r2SCAN meta-GGA predicts that Sc3ZrO (scandium zirconium oxide) [No. 221] (remark: without LO-TO splitting) has a highest optical phonon frequency at Γ of 336 cm^-1.
PET-OMAD-S+D3(BJ) (machine-learned potential) predicts that CdMg2Se2Te [No. 36] (remark: without LO-TO splitting) has a highest optical phonon frequency at Γ of 297 cm^-1.